Simulation summary

ferroelectric o-phase (Pca21) Hf0.5Zr0.5O2 (001) layer between two grounded Hf-terminated HfN (111) contacts, 8 cation planes thick, ordered alloy, rock-salt HfN strained to fit the film, abrupt single-domain model, polarization counted from cubic fluorite by LDA on r2SCAN+rVV10 geometries (remark: not checked against measurements; the electrode is strained by up to 5.3%; the film became distorted at an interface) => out-of-plane electric field in the film (negative when opposite to the polarization) -1.5 MV/cm
hydrogenated a-SiCN containing 39 atom % H (Si36N22C28H54 supercell), reaction Si-C + NH3 → Si-NH2 + H-C of one molecule with one Si-C bond, at one 1.89 Å bond picked for a low product, with the attacked Si bonded to 1 H, 1 N and 2 C, and the leaving C to 1 H and 3 Si at angles of 90°, 110° and 146° to the bond by PBE0-D3(BJ) on r2SCAN+rVV10 geometries (remark: not checked against measurements; the glass is a bond-switching model) => insertion energy of the intact molecule from the gas phase to a site beside the bond in the empty glass -0.45 eV
reaction NbF5(g) + SiH2Cl2(g) → Nb(SiHCl2)F4(g) + HF(g) by transition-state theory with Eckart tunneling on r2SCAN-D4//ωB97X-D3(BJ) (remark: not checked against measurements) => log10(k_∞/cm³ molecule⁻¹ s⁻¹) at 100 °C -36.1, log10(k_∞/cm³ molecule⁻¹ s⁻¹) at 200 °C -31.5, log10(k_∞/cm³ molecule⁻¹ s⁻¹) at 300 °C -28.5, log10(k_∞/cm³ molecule⁻¹ s⁻¹) at 400 °C -26.3
unimolecular decomposition of AlHI(g) to AlH(g) and I(g) by CCSD(T)//ωB97X-D3(BJ) (remark: not checked against measurements) => ΔE_diss(0 K) 2.11 eV
the transition state of the gas-phase ligand exchange AlH(CH3)2 + SiH2Cl2 → AlH2(CH3) + SiHCl2CH3, singlet path by ωB97X-D3(BJ) => Si···C separation in the nascent bond 2.20 Å, MBO of the forming Si–C bond 0.59
third transition state in the aqueous cleavage of the Ge-O bond of Ge(OH)3-OGeH3 (a cluster model of GeO2) by HF with H3O⁺, 3 further explicit waters, etchant at 1 mol/L, its parts already together, associative path; at this point: Ge-O breaks by ωB97M-V/SMD//B3LYP-D4 => Wiberg bond index (WBI) for the Ge-O bond to the departing group 0.05, net atomic charge of the germanium centre from intrinsic atomic orbitals 1.84 e, leaving-oxygen IAO charge -0.83 e
OH-covered monoclinic HfO2(-111) (2.3 terminal OH nm⁻², 2.3 bridging OH nm⁻²), band of the O-H stretch of hydrogen-bonded OH bonded to two Hf (one mode per cell) at the reacting site after the step O-H* + O-HfCl3* → (O)2HfCl2* + HCl (earlier: HfCl4 binds at O-H and loses Cl as HCl), 1.3 nm² cell by r2SCAN+rVV10 (remark: such values missed their lab check in r2SCAN+rVV10; the product may have lower forms; rough for a hydrogen-bonded group) => anharmonicity-corrected wavenumber (Morse model) 2831 1/cm
SiHCl3 adsorbed on bare bixbyite Y2O3(111), coverage 0.52 per nm², intact by r2SCAN+rVV10 (remark: not checked against measurements; at best metastable, as a reacted form is lower in r2SCAN+rVV10) => binding energy to the surface (negative if bound) -1.83 eV
the gas-phase dissociation Cu(N2) → Cu + N2 by ωB97M-V//ωB97X-D3(BJ) (remark: not checked against measurements) => ΔE_diss(0 K) 0.00 eV
TiN(100) (clean surface), reaction BuNH2 → C4H10N* + H* (by C-H scission, with the H going to the surface's N; BuNH2 = butylamine), 1.16 nm² cell by optB88-vdW//r2SCAN+rVV10 (remark: r2SCAN+rVV10 missed its lab check on barriers) => E_a from the adsorbed state 1.43 eV, energy of the transition state with respect to the separated reactants 0.11 eV
R3m-phase InGaZnO4 doped on the Ga site at Zr/(Zr + Ga) = 11.1 at.% (1.4×10²¹ Zr atoms/cm³), crystal with Ga and Zn in separate layers, periodic array of neutral dopants, at the undoped r2SCAN lattice, no spin-orbit coupling by DFT-r2SCAN (remark: not checked against measurements) => ratio of doped to pristine band group velocity at the Fermi level, with supercell folding corrected for 0.99, Fermi-surface spectral weight of the unfolded band 96 %, projection of the band onto Zr atoms at the Fermi surface 1.0 %, projection of the pristine host band onto the atom the dopant replaces, at the Fermi surface 1.8 %
bare Mo(110), reaction H2 → H* + H* (dissociative adsorption), 1.12 nm² cell by rev-vdW-DF2//r2SCAN+rVV10 (remark: r2SCAN+rVV10 missed its lab check on barriers) => activation barrier from the adsorbed state 0.06 eV, E_TS − E(separated reactants) -0.34 eV, energy barrier of the reverse step 1.07 eV
amorphous In-Ga-O with In:Ga = 3:1, O atom (bonded to 4 In; 3.04 Å from the defect) at an O vacancy holding two H (charge +2; as one H on metal and a hydroxyl; the missing O was bonded to 3 In; nearest metals In at 1.8 Å, In at 2.2 Å, In at 2.3 Å, In at 3.7 Å and In at 3.7 Å) by LAK on r2SCAN geometries (remark: such values missed their lab check; a learned potential made the glass) => C_Q (e²qQ/h) of ¹⁷O -0.16 MHz
amorphous SiO2 with 4.1×10¹⁴ OH/cm², reaction [C4H10O2Si]H* + HfCp(NMe2)3 → [C4H10O2Si]Hf(C5H5)(NMe2)2* + HNMe2 (HfCp(NMe2)3 = (cyclopentadienyl)tris(dimethylamido)hafnium) at a full inhibitor layer of butyltrihydroxysilane (bound by Si(nBu)(OH)3 + H* → SiC4H11O2* + H2O; 2.8 per nm²), 1.45 nm² cell, gas at 10 Pa by transition-state theory on HSE06-D3(BJ)//r2SCAN+rVV10 (remark: not checked against measurements; from a constrained structure, not a true saddle; one patch of a glass that a learned potential made; the slab has a lower form; the true top may be higher; with estimated vibrations) => lg(r_net / s⁻¹) per site, competing pathways excluded, T = 150 °C -2.9, lg(r_net / s⁻¹) per site, competing pathways excluded, T = 250 °C -3.3, lg(r_net / s⁻¹) per site, competing pathways excluded, T = 350 °C -3.6
Au (gold), O interstitial defect (O_i), in the lowest form on its migration path by RPBE (remark: the same calculation in PBEsol missed its lab check) => elastic dipole P, with P_ij = P δ_ij (positive for expansion of the host) 12.0 eV
amorphous Al2O3 with 7.2×10¹⁴ OH/cm², reaction ethanedithiol → C2H5S2* + H* (by S-H scission; ethanedithiol = 1,2-ethanedithiol), 1.11 nm² cell by HSE06-D3(BJ)//r2SCAN+rVV10 (remark: not checked against measurements; one patch of a glass that a learned potential made; the slab has a lower form) => reaction energy with the products still adsorbed, referenced to the separated reactants -0.91 eV
aqueous Si-O scission with F⁻ as the etching species (Si(OSiH3)(OH)F-OSiH3 cluster for SiO2), 3 further explicit waters, etchant at 1 mol/L, associative path by ωB97M-V/SMD//B3LYP-D4 (remark: this method missed its lab check) => maximum Gibbs energy rise from the reactants or any minimum to a later transition state at 25 °C 69.5 kJ mol⁻¹, log10 of the reaction rate per bond in 1/s from the Eyring equation at 25 °C with 1 M etchant 0.6, Eyring log(k_2/M⁻¹ s⁻¹) per bond at 25 °C and infinite dilution 0.6
CH2CO* + O* → CHCO* + OH* step on the (10-15) surface of Ru by optB88-vdW//rev-vdW-DF2 (remark: the same calculation in rev-vdW-DF2 missed its lab check; a lower path, on which other bonds change too, may exist) => energy barrier measured from the isolated adsorbed reactants 1.70 eV
gaseous GeH(OH)2⁺, singlet, cation of: hydridodihydroxogermanium by ωB97X-D3(BJ) => Hirshfeld charge on Ge 0.91 e, Hirshfeld partial charge on the terminal hydrogen bound to the central germanium 0.08 e, charge on each hydroxyl ligand (Hirshfeld) 0.00 e
amorphous oxide with a metal composition of In:Ga:Zn = 1:3:6, Ga atom (bonded to 4 O at 1.82 to 1.91 Å), defect-free, quenched sample 3 by HSE06 on r2SCAN geometries (remark: such values missed their lab check; a learned potential made the glass) => nuclear quadrupole coupling constant C_Q of ⁷¹Ga 15.0 MHz
AlN (aluminium nitride), As incorporated on the Al sublattice (AsAl), charge +1, spin 1/2, about Cs symmetry, nucleus: As with 4 N at 1.92 to 2.04 Å, part of the defect, 2.04 Å from the atom with the most spin by DD-PBE0 on HSE06 geometries (remark: this charge is never the stable one; the sign means little, as η is near 1) => ⁷⁵As nuclear quadrupole coupling constant -13.0 MHz
amorphous oxide with a metal composition of In:Ga:Zn = 3:1:2, O atom (bonded to 1 Ga and 3 Zn; 3.10 Å from the defect) at an O vacancy holding one H (charge +1; as H on metal; the missing O was bonded to 1 In, 1 Ga and 2 Zn; nearest metals Ga at 1.7 Å, In at 2.2 Å, Zn at 2.9 Å, Zn at 3.0 Å and Zn at 3.0 Å) by DFT-r2SCAN (remark: such values missed their lab check; a learned potential made the glass; includes a lasting rearrangement of the glass) => C_Q (e²qQ/h) of ¹⁷O -3.23 MHz, EFG asymmetry parameter η 0.75
Si (elemental silicon), defect pair of a N interstitial defect and a C interstitial defect (N_i–C_i), charge 0, spin 1/2, about Cs symmetry, nucleus: Si with 1 N at 1.74 Å, 1 C at 1.84 Å and 3 Si at 2.32 to 2.50 Å, 1.84 Å from the atom with the most spin, mean of 2 alike by DFT-HSE06 (remark: the isotropic part lacks core polarization) => eigenvalue of A(²⁹Si) closest to zero 32.6 MHz, median-magnitude eigenvalue of A(²⁹Si) 34.6 MHz, ²⁹Si principal hyperfine coupling constant of largest magnitude 35.8 MHz
Ge (germanium), substitutional F atom (FGe) by DFT-r2SCAN => number of unpaired electrons in the 0 charge state 1, number of unpaired electrons in the -1 charge state 0.0, number of unpaired electrons in the -3 charge state 0.0, F site-projected magnetic moment inside the PAW augmentation sphere, defect charge 0 0.02 μ_B
single Rh adatom at an A-type step on Rh(111) with Ge in every other edge site by DFT-PBEsol (remark: the adatom is metastable, as it's lower once it enters or rearranges the surface; the added element's arrangement is assumed) => E_step − E_terrace (adatom at the lower step edge) -1.311 eV
Ru2Al3 (I4/mmm), r2SCAN structure by LAK + Boltzmann transport with a constant relaxation time (remark: the same calculation in r2SCAN missed its lab check on Hall coefficients for a constant mean free path; so anisotropic that a polycrystal's value can lie far from the mean) => weak-field ordinary Hall coefficient at 295 K with the magnetic field along the a axis 3.87 ×10⁻¹⁰ m³/C, low-field ordinary Hall coeff. (295 K, B ∥ c, n-type negative) 3.12 ×10⁻¹⁰ m³/C, directional mean of the ordinary Hall coefficient for ω_cτ ≪ 1 at 295 K (R_H < 0 for electrons) 3.62 ×10⁻¹⁰ m³/C
amorphous InGaZnO4 with 6.9×10¹⁴ OH/cm², HfCl4 adsorbed on a full inhibitor layer of (dimethylamino)trimethylsilane (bound by SiMe3(NMe2) + H* → SiC3H9* + C2H7N; 3.4 per nm²), 1.16 nm² cell by transition-state theory on HSE06-D3(BJ)//r2SCAN+rVV10 (remark: not checked against measurements; one patch of a glass that a learned potential made; the slab has a lower form; with estimated vibrations) => lg(k_des/s⁻¹), molecular desorption, T = 150 °C 12.1, lg(k_des/s⁻¹), molecular desorption, T = 250 °C 12.9
gas-phase dissociative ionization e⁻ + Si(OEt)4 → Si(OEt)3⁺ + OEt + 2 e⁻ by PBE0-D3(BJ)//ωB97X-D3(BJ) (remark: not checked against measurements; a structure keeps a stray imaginary mode) => 0 K thermochemical limit for the reaction 10.89 eV
aqueous cleavage of the Hf-N bond of Hf(NH2)3-NHHf(NH2)3 (a cluster model of a nitrogen-rich nitride of Hf) by OH⁻, 3 further explicit waters, etchant at 1 mol/L, hydrolysis by B3LYP-D4/C-PCM (remark: this method missed its lab check; the metal has fewer neighbors than in many solids, so may react far more easily than its film; the metal may hold too few waters; ωB97M-V's barriers on metals are below measured ones; forms with a further bridge, which can be much lower, were left out) => Gibbs free energy rise ΔG (25 °C, between the two barrier-defining points of ωB97M-V) 39.2 kJ mol⁻¹
gas-phase reaction AlEt3 + NH3 → AlEt2(NH2) + C2H6 by PBE0-D3(BJ) (remark: not checked against measurements) => reaction enthalpy at 298 K -105.3 kJ mol⁻¹, ΔS of reaction at T = 298 K and p = 1 bar -5 J/(mol K)
β-carborundum, Se incorporated on the C sublattice (SeC), charge +1, 1 unpaired electron, no free-carrier scattering by HSE06 (partly with r2SCAN force constants) + T-matrix and Boltzmann transport (remark: the same calculation in r2SCAN missed its lab check on dopants that give free carriers; the defect's scattering is probably a little low; leaves out scattering by the defect's spin or reorientation; may not be converged in the phonon mesh) => critical defect density n_c for a 10% loss of lattice thermal conductivity (LTC) at 300 K 2.2e+18 cm^-3, critical defect density n_c for a 50% loss of lattice thermal conductivity (LTC) at 300 K 5.4e+19 cm^-3
Pt_5 cluster on 1L-MoS2, lowest heaped or upright form by r2SCAN+rVV10 => shortest intracluster Pt–Pt distance 2.55 Å, distance to the nearest surface S atom 2.16 Å, Bader net charge on the supported cluster (positive = electron-deficient) 0.01 e, cluster net spin magnetic moment from Hirshfeld analysis 1.8 μ_B, E_adh (vs. isolated cluster at its as-adsorbed geometry, positive if bound) 5.70 eV